DFT results

| formula | space group | method | formation energy [eV atom⁻¹] |
|---|---|---|---|
| Fe5V(PO4)6 | R3 | r2SCAN+U | -2.23 |
| Ba2(O2)5 | C2/m, #12 | r2SCAN+rVV10 | -1.07 |
| Al7As3S6 | F222, #22 | r2SCAN+rVV10 | -0.95 |
| Li8Ca | I4/mmm, #139 | r2SCAN | 0.02 |